Relaxed structures from a DFT study of the aqueous oxidation of the Si-Si bond of SiF3-SiH2SiH3 (a cluster model of silicon) by HO2⁻; 3 further explicit waters, multistep oxidation

They can include metastable forms and fragments. Learned potentials proposed many of the starting structures.

The reactants' complex (3 F, 12 H, 5 O and 3 Si atoms, charge -1, singlet), relaxed in B3LYP-D4 in a continuum of water:
23
pbc="F F F"
F -3.815 -0.688 -0.806
Si -2.286 -0.674 -0.266
F -2.506 -0.272 1.275
F -1.931 -2.241 -0.31
Si -1.038 0.723 -1.639
Si 0.366 -0.605 -2.972
O 0.996 0.123 1.302
O 0.138 -0.897 0.715
O 1.952 -1.008 3.474
O 2.724 0.95 -0.512
O -0.647 1.908 2.382
H -0.304 1.691 -0.796
H -2.004 1.46 -2.497
H -0.473 -1.384 -3.92
H 1.147 -1.547 -2.134
H 1.294 0.257 -3.747
H 0.76 -1.464 0.228
H 1.572 -0.572 2.647
H 1.286 -0.857 4.16
H 2.308 1.69 -0.977
H 2.035 0.648 0.158
H -0.041 1.228 1.959
H -1.532 1.529 2.277

The products' complex (3 F, 12 H, 5 O and 3 Si atoms, charge -1, singlet), relaxed in B3LYP-D4 in a continuum of water:
23
pbc="F F F"
F 0.371 1.149 2.365
Si 0.097 1.888 0.83
F -0.435 3.227 1.615
F -0.164 2.656 -0.651
Si -1.491 -0.674 1.237
Si 0.369 -1.99 1.819
O 2.375 0.157 -1.833
O -1.028 0.716 0.445
O -1.813 0.492 -2.205
O 1.715 1.717 0.441
O 0.15 -1.437 -2.443
H -2.364 -1.397 0.277
H -2.309 -0.34 2.432
H 0.085 -3.434 1.59
H 1.532 -1.61 0.975
H 0.74 -1.819 3.248
H -0.594 -0.789 -2.394
H 1.594 -0.416 -2.001
H -0.058 -2.107 -1.775
H 2.237 1.294 1.139
H -1.585 1.256 -2.756
H 2.125 0.71 -1.064
H -1.55 0.748 -1.292

An intermediate (3 F, 12 H, 5 O and 3 Si atoms, charge -1, singlet), relaxed in B3LYP-D4 in a continuum of water:
23
pbc="F F F"
F 0.893 2.563 1.636
Si 1.557 1.172 0.901
F 2.282 -0.276 0.158
F 3.08 1.78 1.072
Si 0.657 -0.277 2.511
Si -1.012 -1.619 1.548
O 0.878 -0.332 -2.627
O 1.436 -1.53 -2.048
O -1.923 1.657 -0.688
O -1.762 -0.534 -2.326
O 0.805 1.565 -0.54
H 1.708 -1.2 3.03
H 0.063 0.415 3.691
H -2.187 -0.802 1.146
H -0.497 -2.307 0.335
H -1.491 -2.664 2.495
H 1.774 -1.192 -1.184
H -2.199 2.458 -1.158
H -1.92 0.234 -1.719
H -2.033 -1.317 -1.824
H -0.112 -0.478 -2.531
H -0.943 1.738 -0.59
H 0.947 0.947 -1.289

An intermediate (3 F, 12 H, 5 O and 3 Si atoms, charge -1, singlet), relaxed in B3LYP-D4 in a continuum of water:
23
pbc="F F F"
F 1.009 3.053 1.22
Si 0.983 1.344 1.335
F 1.886 1.403 2.708
F -0.611 1.39 1.741
Si 1.776 1.278 -0.888
Si -0.052 1.721 -2.293
O 1.006 -0.425 1.28
O 0.521 -1.105 2.48
O -2.09 -1.869 -0.775
O -2.091 -1.587 1.948
O 0.579 -2.365 -0.589
H 2.792 2.345 -1.109
H 2.385 -0.01 -1.318
H 0.324 1.732 -3.733
H -1.108 0.689 -2.107
H -0.649 3.044 -1.963
H -0.444 -1.247 2.273
H -1.116 -2.047 -0.82
H -2.204 -1.018 -1.225
H -2.175 -1.647 0.962
H -2.654 -0.84 2.203
H 1.125 -2.203 -1.373
H 0.81 -1.639 0.041

An intermediate (3 F, 12 H, 5 O and 3 Si atoms, charge -1, singlet), relaxed in B3LYP-D4 in a continuum of water:
23
pbc="F F F"
F -2.951 0.397 0.055
Si -1.604 -0.328 0.81
F -2.271 -1.867 0.552
F -2.327 -0.168 2.335
Si 0.446 -1.241 1.64
Si 1.865 -2.062 -0.039
O -0.757 1.245 0.848
O -1.462 2.459 0.394
O 0.469 1.291 -2.347
O -0.92 -0.581 -1.095
O 1.656 2.092 -0.022
H 1.276 -0.315 2.471
H 0.166 -2.406 2.54
H 1.185 -3.1 -0.863
H 3.105 -2.692 0.503
H 2.306 -0.982 -0.963
H -2.296 2.081 0.048
H 1 1.655 -1.595
H -0.073 2.033 -2.657
H -1.593 -0.914 -1.71
H -0.444 0.172 -1.562
H 0.844 1.724 0.41
H 2.378 1.505 0.248

An intermediate (3 F, 12 H, 5 O and 3 Si atoms, charge -1, singlet), relaxed in B3LYP-D4 in a continuum of water:
23
pbc="F F F"
F 0.232 4.018 -2.31
Si 1.282 2.945 -1.624
F 1.77 3.843 -0.327
F 2.582 3.17 -2.616
Si 0.27 0.603 -1.24
Si 2.395 -0.038 -0.468
O -0.399 -1.051 -0.937
O -1.808 -1.139 -1.3
O -3.03 -0.28 0.956
O -0.047 -2.76 1.125
O -1.46 -1.312 2.937
H -0.689 1.328 -0.362
H -0.042 0.635 -2.695
H 2.794 0.866 0.646
H 3.381 0.156 -1.567
H 2.535 -1.439 0.02
H -2.265 -0.828 -0.468
H -2.495 -0.619 1.719
H -2.935 0.684 0.993
H -0.133 -2.141 0.352
H 0.906 -2.829 1.283
H -0.905 -1.895 2.358
H -1.939 -1.916 3.525
